First-principles data

Calculations on an O atom (bonded to 2 Al at 1.71 to 1.75 Å and 1 In at 2.16 Å; 2.9 Å from the defect's centre; 0.9 Å into the amorphous In3GaZn2O8 from the interface) at an O vacancy (charge +2; 1.2 Å into the amorphous Al2O3 from the interface) in a stack of non-crystalline Al2O3 layer over a non-crystalline In3GaZn2O8 underlayer with PBEsol ΔSCF on HSE06 geometries (remark: atoms' shifts narrowly missed their lab check; one small model of the interface; includes a wider rearrangement of the stack) yield an O 1s XPS peak shift toward higher binding energy from the average position inside the amorphous In3GaZn2O8 before the defect is introduced of 0.82 eV, an initial-state O 1s CLS vs. the mean line of the defect-free a-In3GaZn2O8 interior of -0.20 eV and a final-state shift ΔE_FS(O 1s) vs. the mean line inside a-In3GaZn2O8 without the defect of 1.02 eV. With r2SCAN on HSE06 geometries, we obtain for substitutional technetium on the silicon site in quartz (silicon(IV) oxide) [#154] (charge +1, spin 1, about C2 symmetry, nucleus: Si with 4 O at 1.59 to 1.67 Å, 3.21 Å from the atom with the most spin, mean of 2 alike) a net unpaired spin inside the atomic Voronoi polyhedron of 0.008 electrons. With r2SCAN+rVV10, we obtain for a 5-atom Pd cluster on bare β-Si3N4(0001) (lowest form found, unreacted with the surface) (remark: this method missed its lab check; this method wrongly makes the bulk metal magnetic; the surface is metastable, as it has a lower form) a formation energy per atom with respect to bulk metal of 0.18 eV. Calculations on an ordered monolayer of the phosphonic acid C12H11O3P (R-PO(OH)2 → RPO3H* + ½ H2, R = biphenyl-4-yl) on Rh(111) (clean surface) (4.02 molecules per nm², 2 per cell) with rev-vdW-DF2 yield an average number of bonds between adsorbate and surface, N_b of 2 per molecule and an avg. bond length, adsorbate O to substrate Rh of 2.12 angstrom. Calculations on H interstitial near the o-HfO2(100)/a-SiO2 interface (3.5 Å into the orthorhombic HfO2 from interface 1, bonded to 1 O at charge +1, bonded to 3 Hf at charge -1) with HSE (remark: one site in one model) yield an integrated spin density in charge state +1 of 0.00 Bohr magnetons, a H–O bond length, the shortest bond of the H atom, in charge state +1 of 0.970 angstrom and an IAO partial charge on H (charge state +1) of 0.36 e. With PBEsol on HSE06 geometries, we obtain for a beryllium-vacancy complex (Vac_{C}–Be_{C}) in cubic C (carbon) [#227] (charge -3, spin 1/2, about Cs symmetry, nucleus: C with 3 C at 1.49 to 1.52 Å, with the most spin, mean of 2 alike) (remark: not a gapped ground state in this method) an A_iso(¹³C) of 148 MHz, a ¹³C anisotropic hyperfine parameter b (A∥ = a + 2b) of 28.4 MHz and a net unpaired spin inside the atomic Voronoi polyhedron of 0.269 electrons. With HSE, we obtain for the lithium-indium pair (Li_{i}–In_{Hf}) in monoclinic hafnium(IV) oxide (in its lowest form at each charge) (remark: not checked against measurements) a relaxation volume of the defect with charge 0 of 5.1 Å^3, a rate of change of formation energy with (001) in-plane biaxial tensile strain at charge 0 of -77 meV/% and a strain coefficient of the formation energy for uniaxial stress along [100], tension positive, charge state q = 0 of -52 meV/%. Calculations on the selenium-germanium pair (Se_{Si}–Ge_{Si}) in c-elemental silicon (charge +1, spin 1/2, about C3v symmetry, nucleus: Si with 4 Si at 2.35 to 2.36 Å, 3.67 Å from the atom with the most spin, mean of 3 alike) with PBEsol on HSE06 geometries (remark: probably depends on the cell's size) yield a net unpaired spin inside the atomic Voronoi polyhedron of 0.010 electrons. With transition-state theory on RPBE//r2SCAN+rVV10, we obtain for the reaction N-Ga(NMe2)2* + NH3 → N-Ga(NH2)(NMe2)* + HNMe2 (co-reactant's ligand exchange; following N-H* + Ga(NMe2)3 → N-Ga(NMe2)2* + HNMe2; the grafted Ga is bonded to one NH and one NH2 of the surface) on (NH2 + H)/GaN(10-10) at a coverage of one NH2 on each surface Ga and one H on each surface N (0.99 nm² cell) (remark: r2SCAN+rVV10 missed its lab check on barriers; a higher saddle may lie on the way) a lg(r/s⁻¹) per vacant site for reaction from the gas phase at 100 °C and 1 Torr of -3.2, a lg(r/s⁻¹) per vacant site for reaction from the gas phase at 200 °C and 1 Torr of -2.1, a lg(r/s⁻¹) per vacant site for reaction from the gas phase at 300 °C and 1 Torr of -1.3 and a lg(r/s⁻¹) per vacant site for reaction from the gas phase at 400 °C and 1 Torr of -0.8. With r2SCAN-D4/SMD//B3LYP-D4 with no outer waters, we obtain for the ligand substitution reaction [Bi(NH2OH)(H2O)7]³⁺ + NH2OH → [Bi(NH2OH)2(H2O)6]³⁺ + H2O in water (ligand, in any protonation state: hydroxylamine) (remark: the same calculation in ωB97M-V/SMD missed its lab check; the method's mean absolute error on like measurements is 10.1 log units) a log10 of the stability constant at 25 °C of 3.6. With harmonic transition-state theory on r2SCAN+rVV10//rev-vdW-DF2, we obtain for CH3NCH2(ads) → CH2NCH2(ads) + H(ads) on the Pt(111) surface (remark: the same calculation in rev-vdW-DF2 missed its lab check on barriers) a log10 of the forward rate constant in s⁻¹ at 200 °C of 6.3, a log10 of the forward rate constant in s⁻¹ at 300 °C of 7.5, a log10 of the forward rate constant in s⁻¹ at 400 °C of 8.4, a lg(k_rev/s⁻¹) at 300 °C, site-normalised, unit coverages of 5.7 and a log10 of the reactive sticking probability at 300 °C of 0.0. Calculations on HF-induced Si–Si bond scission in the silicon model cluster SiF3–Si(OH)3 in the aqueous phase (3 further explicit waters, etchant at 1 mol/L, associative path) with LC-ωPBE-D3(BJ)/SMD//B3LYP-D4 (remark: this method missed its lab check; in ωB97M-V/SMD it lies below a neighboring minimum, so is no barrier from that side) yield a ΔG(TS3, H transfer) vs. separated reactants at 25 °C of 78.9 kJ/mol. Calculations on an O atom (bonded to 2 In and 2 Zn; 3.15 Å from the defect) at interstitial H (charge -1; as H on metal; nearest metals Zn at 1.7 Å, In at 2.0 Å, Zn at 2.5 Å, In at 3.1 Å and In at 3.3 Å) in amorphous ternary oxide containing indium and zinc in a mole ratio of 2 to 1 with HSE06 on r2SCAN geometries (remark: such values missed their lab check; a learned potential made the glass; usually not the lowest form at this charge; includes a lasting rearrangement of the glass) yield a ¹⁷O NMR quadrupolar coupling parameter C_Q of 2.61 MHz. Calculations on the interstitial-substitutional H-O pair, with O replacing Ni and displaced from the ideal lattice site, in orthorhombic NiSi (nickel monosilicide) [#62] (MnP type structure, 96-site supercell) with r²SCAN yield a d(H–O) in the lowest-energy structure found of 2.53 angstrom. With harmonic transition-state theory on rev-vdW-DF2, we obtain for the reaction Ir(cod)(Cp)* → Ir(cyclo[CCHCHCHCH])(cod)* + H* on Ir(211) precovered with 5.5 H per nm² (1.82 nm² cell, cod: 1,5-cyclooctadiene) (remark: this method missed its lab check on clean surfaces' barriers; the barrier may be far too high, as the path may not begin at the reactant's lowest pose; may be too fast, as any rise to the separated fragments isn't counted) a log10 of the reactive uptake coefficient at 300 °C, excluding site blocking by the layer of 0.0. Calculations on an In atom (bonded to 4 O; 3.23 Å from the defect) at an O vacancy (charge +2; the missing O was bonded to 4 Zn; nearest metals Zn at 2.1 Å, Zn at 2.4 Å, Zn at 2.5 Å, Zn at 3.1 Å and Zn at 3.2 Å) in amorphous ternary oxide containing indium and zinc in a mole ratio of 1 to 5 with HSE06 on r2SCAN geometries (remark: such values missed their lab check, which had only other elements; a learned potential made the glass; includes a lasting rearrangement of the glass; the sign means little, as η is near 1) yield a QCC C_Q for In-115 of -179 MHz. With HSE, we obtain for interstitial copper in orthorhombic diantimony triselenide a d_min(Cu–Se), q = +3 of 2.36 angstrom, a d_min(Cu–Se), q = +1 of 2.39 angstrom and a d_min(Cu–Se), q = -1 of 2.33 angstrom. Calculations on a shorted capacitor of wurtzite Al0.67Sc0.33N (0001) between Mo(110) electrodes (8 cation planes thick, ordered alloy with zigzag chains of the rarer cation, bcc Mo strained to fit the film, single domain, with Mg in place of all the outermost cations at its top interface, polarized away from the top interface) with HSE06 band edges on the r2SCAN+rVV10 line-up (remark: this method missed its lab check) yield an electron Schottky barrier height with polarization pointing away from the interface of 2.01 eV, an electron Schottky barrier height with polarization pointing toward the interface of 1.66 eV, a Schottky barrier for holes Φ_Bp (P away from the contact) of 2.09 eV and a hole SBH at the interface on the head side of the polarization vector of 2.45 eV. Calculations on one Au adatom at the triangular-microfaceted B step of the Os(0001) surface with transition-state theory on r2SCAN+rVV10 (remark: this method missed its lab check on barriers) yield a step-edge diffusion hop rate per path along the lower side of the step at 25 °C of 34000 s⁻¹, a step-edge diffusion hop rate per path along the lower side of the step at 100 °C of 1.1e+06 s⁻¹, a step-edge diffusion hop rate per path along the lower side of the step at 250 °C of 5.8e+07 s⁻¹ and a step-edge diffusion hop rate per path along the lower side of the step at 400 °C of 5.2e+08 s⁻¹. With PBE0-D3(BJ) on r2SCAN+rVV10 geometries, we obtain for the reaction Ga-O + CH3OH → Ga-OCH3 + H-O of one molecule with one Ga-O bond in amorphous InGaZnO4 (at one 1.84 Å bond picked for a low transition state, with the attacked Ga bonded to 4 O, and the leaving O to 3 Ga at angles of 114° and 152° to the bond) (remark: barely checked against measurements; a learned potential made the glass; other bonds change too; probably about 0.2 eV too low, to judge by coupled cluster on molecules; the search is unsure in glasses with a metal; the attacked bond doesn't fully break; a higher saddle may lie on the way) a saddle-point energy (isolated molecule + pristine glass taken as zero) of 0.94 eV. Calculations on a surface Ru atom (bonded to H and 9 Ru, and to C and Mo of the adsorbate; 1.1 Å below the adsorbate-free surface's top heavy atom) beside intact adsorbed Mo(C6H6)2 on Ru(0001) surface with a 1/4 ML p(2×2) oxygen adlayer in hcp hollow sites (coverage 0.99 per nm²) with r2SCAN on r2SCAN+rVV10 geometries (remark: partly dissociated, with a bond stretched by over 18%; at best metastable, as a reacted form is lower; a bond of the surface opens) yield a ground-state Bader charge of Ru of 0.03 e and a net Bader charge of the core-ionized ruthenium atom, core-hole charge included of -0.24 e. Calculations on gaseous Zn(SMe)2 (name: bis(methanethiolato)zinc) with G0W0@ωB97X-D3(BJ)//ωB97X-D3(BJ) (remark: not checked against measurements) yield an ionisation energy of occupied level 8, counted from the highest, degenerate levels grouped of 17.1 eV, an ionisation energy of occupied level 9, counted from the highest, degenerate levels grouped of 17.5 eV, an ionisation energy of occupied level 10, counted from the highest, degenerate levels grouped of 20.0 eV, an ionisation energy of occupied level 11, counted from the highest, degenerate levels grouped of 20.5 eV and an ionisation energy of occupied level 12, counted from the highest, degenerate levels grouped of 24.0 eV. With ωB97M-V/SMD//B3LYP-D4, we obtain for the aqueous cleavage of the Si-O bond of Si(OSi(OH)3)F2-OSi(OH)3 (a cluster model of SiO2) by HF2⁻ (3 further explicit waters, etchant at 1 mol/L, associative path) (remark: this method missed its lab check) an electronic energy of INT3 (adduct) relative to the separated reactants of -107.5 kJ/mol, a relative electronic energy of TS4 (Si–O bond breaking, separated reactants set to zero) of -90.9 kJ/mol and an electronic energy of the post-reaction complex with respect to the separated reactants of -107.5 kJ/mol. With PBEsol on HSE06 geometries, we obtain for Si on Ga's site next to a vacancy of Ga in zinc-blende GaP [F-43m] (charge +1, spin 3/2, about Cs symmetry) (remark: such values missed their lab check; the ground state is unsure; not a gapped ground state in this method; not corrected for spin contamination) an electron spin dipole-dipole part of the fine-structure parameter D of 189 MHz and a magnitude of the spin-spin contribution to the fine-structure parameter E of 0.00 MHz.